Computed values

## stepped Si(001)-2x1:Cl surface, SB steps, rebonded edge structure, reaction Ge2H6(g) + Cl* → GeH3* + GeH3Cl(g) (exchange with a surface group; the two bonds swap partners) at a surface Si atom that is rebonded to a step, 4.73 nm² surface cell
HSE06-D3(BJ)//r2SCAN+rVV10 with a ωB97M-V cluster correction results
remark: not checked against measurements
activation energy with respect to the adsorbed reactant: 2.32 eV
transition-state energy relative to the separated reactants: 1.92 eV
effective energy barrier including the desorption step (largest climb from any state to any later state): 2.32 eV

## gaseous Y(OH)3, name: trihydroxoyttrium
ωB97M-V//ωB97X-D3(BJ) results
change in cation energy upon geometry optimization from the neutral structure: -0.86 eV

## hydrolytic cleavage of the Ge–O bond in a GeF<sub>3</sub>-OSiH<sub>3</sub> cluster representing the oxide of SiGe in water, +3 explicit H2O, pure H2O, associative
LC-ωPBE-D3(BJ)/SMD//B3LYP-D4 results
remark: this method missed its lab check
relative Gibbs energy of TS4 (Ge-O bond breaking, 25 °C, separated reactants set to zero): 2.4 kJ/mol
ΔG<sub>PC</sub> relative to isolated reactants (T = 25 °C): -21.2 kJ/mol

## hydroxylated rutile SnO2(110), with 4.7 terminal OH and 4.7 bridging OH per nm², after adsorbing 4.7 HCl per nm², 1.29 nm² surface cell
r2SCAN+rVV10 results
remark: sensitive to the slab's thickness
average Bader charge on added Cl atoms coordinated to 1 Sn: -0.62 e
mean Cl-Sn bond length for added Cl bonded to 1 Sn: 2.411 Å

## pair of neutral H and Ni atoms in vacuum, for the lowest-energy unrestricted determinant found
scalar-relativistic r2SCAN results
⟨S²⟩ at 0.05 Å: 0.75
⟨S²⟩ at 0.07 Å: 0.75
⟨S²⟩ at 0.1 Å: 0.75
⟨S²⟩ at 0.125 Å: 0.75
⟨S²⟩ at 0.15 Å: 0.75
⟨S²⟩ at 0.2 Å: 0.75

## monoclinic ZrO2 in P21/c, Rh on Zr's site, net spin 1 μB at charge -2 and 0 μB at charge -3
HSE06 + one-dimensional multiphonon theory results
remark: one charge is never the lowest (negative U); such values missed their lab check badly, and real capture can be far faster
direct nonradiative multiphonon electron capture cross section at T = 300 K, initial charge state -2: 5.8e-21 cm²
direct nonradiative multiphonon electron capture cross section at T = 150 K, initial charge state -2: 3.6e-22 cm²
direct nonradiative multiphonon electron capture cross section at T = 450 K, initial charge state -2: 2.3e-20 cm²
direct multiphonon electron capture coefficient at 300 K for the defect in charge state -2: 3.9e-14 cm³/s
E<sub>σ</sub> for electron capture near 300 K, initial charge state q = -2: 0.09 eV

## Si on Zr's site in a stack of orthorhombic Hf0.5Zr0.5O2 between TiN(111) electrodes, 2.1 Å from the electrode's outer plane at interface 1, at a site bonded to 6 O, 6.3×10¹³ per cm²
DFT (r2SCAN) results
remark: one site in one model; the defect moves or rebonds away from this site; includes another atom's leaving its site
defect-to-electrode electron transfer (Bader charge analysis): -0.16
shortest bond distance from the Si atom, to a neighboring O: 1.76 Å
q<sub>B</sub>(Si), the net Bader charge: -0.46 e

## OSiO adsorbate on the Ni/Si-terminated NiSi(111) facet
RPBE//rev-vdW-DF2 results
remark: the same calculation in rev-vdW-DF2 missed its lab check
formation energy (gas-phase references: H<sub>2</sub>O, SiH<sub>4</sub>, H<sub>2</sub>): -1.90 eV

## amorphous HfO<sub>2</sub> with 6.7 OH per 100 Å² of surface, reaction O-H* + Hf(NEtMe)4 → O-Hf(NEtMe)3* + HNEtMe (Hf(NEtMe)4 = tetrakis(ethylmethylamido)hafnium) at a full inhibitor layer of aniline (bound by aniline + OH* → C6H6N* + H2O; 4.2 per nm²), 10 Pa gas pressure, 1.19 nm² cell
transition-state theory on ωB97M-V//r2SCAN+rVV10 results
remark: not checked against measurements; a surface atom is drawn up, over an unknown barrier; one patch of a glass that a learned potential made; with estimated vibrations
activation energy from the local Arrhenius slope for gaseous product desorption at 250 °C: 0.64 eV
log10 k in s⁻¹ for the product desorption step at 250 °C: 10.3

## single Ag atom on freestanding 1H-phase MoS<sub>2</sub> monolayer with both S atoms removed from each of two neighbouring columns
RPBE on r2SCAN+rVV10 geometries results
remark: the same calculation in r2SCAN+rVV10 missed its lab check
saddle-point energy for permeation relative to the free atom: 1.62 eV
E<sub>TS</sub> for penetration vs. adatom on the pristine sheet: 1.77 eV

## gas-phase dissociative ionization e⁻ + SnCl4(OMe2) → SnCl3(OMe2) + Cl⁺ + 2 e⁻
B2GP-PLYP-D3(BJ)//ωB97X-D3(BJ) results
remark: not checked against measurements
0 K thermochemical limit for the reaction: 16.29 eV

## Ga<sub>2</sub>O<sub>3</sub> (amorphous), O atom (bonded to 4 Ga; 2.65 Å from the defect) at an O vacancy holding one H (charge -1; as H on metal; the missing O was bonded to 3 Ga; nearest metals Ga at 1.7 Å, Ga at 1.9 Å, Ga at 2.2 Å, Ga at 2.7 Å and Ga at 3.2 Å)
DFT (r2SCAN) results
remark: not checked against measurements; a learned potential made the glass; metals trap two of the electrons, and in HSE06 such forms are almost never as stable as charge +1; without the cell's charged background, about 0.2 eV higher per unit of positive charge; with the core hole its sign may differ
O 1s BE shift (initial state only) vs. mean O BE of the defect-free film: 0.12 eV
initial-state chemical shift of the O 1s XPS binding energy from the same atom's defect-free value: 0.08 eV

## HfZrO<sub>4</sub> in Pc, complex of substitutional N on the O site and substitutional W on the Hf site, polar orthorhombic phase, Hf and Zr in alternate (001) planes, charge +1, at a 3-fold site of O, C1 symmetry, local vibrational mode: the only one, mainly a stretch of W-N
DFT (r2SCAN) results
kinetic energy distribution (KED) fraction for the N atom in the defect: 0.88
fractional contribution to the mode kinetic energy from a W neighbour 1.76 Å away from the N of the defect: 0.04

## O-precovered Mo(110) (10.7 O per nm²) with adsorbed SiH<sub>3</sub>SiH<sub>2</sub>, surface cell area 1.12 nm²
rev-vdW-DF2 results
remark: the layer rearranges into a higher form than its reference, and a lower one may exist; an adsorbed state may be short-lived; the layer has a lower arrangement that the search missed
net charge of the adsorbed species by Bader analysis: -0.22 e
Δφ on adsorption: -0.26 eV
highest harmonic wavenumber of the adsorbate: 2163 cm-1

## V_O near the a-Al<sub>2</sub>O<sub>3</sub>/a-InGa<sub>3</sub>Zn<sub>2</sub>O<sub>8</sub> interface, at a depth of 2.6 Å in amorphous InGa<sub>3</sub>Zn<sub>2</sub>O<sub>8</sub> from interface 1
hybrid DFT (HSE06) results
remark: one site in one model; one charge is only metastable; the glass itself may hold the carrier; includes a wider rearrangement of the stack; a lower structure may be missing; this method missed its lab check
thermodynamic transition level ε(+2/+1) relative to the valence band maximum of amorphous InGa<sub>3</sub>Zn<sub>2</sub>O<sub>8</sub>: 3.22 eV

## InGaZnO<sub>4</sub> in P2/m, Ga self-interstitial, ordered cation arrangement, net magnetization 1 μB (q = +2), 0 μB (q = +1), local-minimum rather than ground-state structure for q = +2
hybrid DFT (HSE06) results
remark: one charge is never the lowest (negative U); the same atoms are lower as another defect; such values missed their lab check
photoluminescence linewidth at 0 K for recombination of a valence-band hole with the defect in charge state +1: 0.52 eV

## silanol-terminated α-quartz SiO<sub>2</sub>(0001) slab (geminal SiOH: 9.7 nm⁻²), C atom (in CF2; bonded to 2 F, and to O and Si of the surface) of reacted CF2 (turned into CHF2O (with OH from the slab, on Si)), at a coverage of 0.70/nm²
r2SCAN on r2SCAN+rVV10 geometries results
remark: other products may be lower
net Bader charge of the carbon atom in the ground state: 1.16 e
C Bader charge (core-hole state, incl. hole charge): 0.51 e
Bader electrons gained by the adsorbate upon core-hole creation (overestimates the charge transfer): 0.81

## amorphous In-Ga-Zn oxide (In:Ga:Zn = 4:2:3), O atom (bonded to 2 In, 1 Ga and 1 Zn; 2.64 Å from the defect) at an O vacancy (charge +2; the missing O was bonded to 2 In, 1 Ga and 1 Zn; nearest metals Zn at 2.0 Å, In at 2.2 Å, Ga at 2.3 Å, In at 2.6 Å and Zn at 3.1 Å)
HSE06 on r2SCAN geometries results
remark: such values missed their lab check; a learned potential made the glass; the sign means little, as η is near 1
NQCC C_Q for ¹⁷O: -1.62 MHz

## CaCo<sub>2</sub>Si<sub>2</sub> in I4/mmm
RPBE results
remark: not checked against measurements
ρ₀λ product along a (constant mean free path approximation): 17.7 ×10⁻¹⁶ Ω m²
ρλ along the c axis at constant λ: 12.8 ×10⁻¹⁶ Ω m²
directionally averaged resistivity–mean free path product, constant-λ approximation: 15.7 ×10⁻¹⁶ Ω m²

## Pt2Si in I4/mmm, (301) surface, outer planes as cut: Si/Pt/Pt/Si at depths of 0.0/0.3/1.0/1.3 Å, axes: 4.0 × 4.0 × 6.0 Å
optB88-vdW//rev-vdW-DF2 results
remark: not checked against measurements
specific surface energy (at mid-range chemical potentials): 1.72 J/m^2

## formation of CH<sub>2</sub>CHCH* and H* from CH<sub>2</sub>CHCH<sub>2</sub>* on the Co/Si-terminated CoSi(100) slab at an initial coverage of 13.7 Si* per nm², surface cell area 1.17 nm²
optB88-vdW//rev-vdW-DF2 results
remark: the same calculation in rev-vdW-DF2 missed its lab check on clean surfaces' barriers; the surface itself rearranges; the barrier may be far too high, as the path may not begin at the reactant's lowest pose
E<sub>a</sub>,rev (from separately adsorbed products): 1.87 eV

## beta-Si<sub>3</sub>N<sub>4</sub>, complex of substitutional B on the Si site and substitutional C on the Si site, charge 0, C1 symmetry, local vibrational mode: the 2nd highest of 5
HSE06 at r2SCAN's lattice results
remark: may lie within the host's longitudinal optical band
harmonic wavenumber: 1178 cm-1

## tetragonal (P42/nmc) ZrO<sub>2</sub> doped with 6.25 at.% Ti (cation basis), coherent with the (111) plane of the polar phase at -1% biaxial strain, in its own most stable orientation, one SQS supercell (Zr<sub>30</sub>Ti<sub>2</sub>O<sub>64</sub>)
r2SCAN+rVV10 results
remark: this method missed its lab check
orientationally averaged static dielectric constant, clamped cell: 51.6
strain-clamped static relative permittivity normal to the film, c axis at about 55° to the normal: 65.5
lowest principal static dielectric constant at constant strain: 18.9
intermediate principal value of the clamped static dielectric tensor: 48.9
greatest principal value of the static relative permittivity tensor at zero strain change: 86.9

## the gas-phase dissociation ClO2F → ClO2 + F
CCSD(T)//ωB97X-D3(BJ) results
remark: not checked against measurements
bond dissociation energy (BDE) at 0 K: 2.11 eV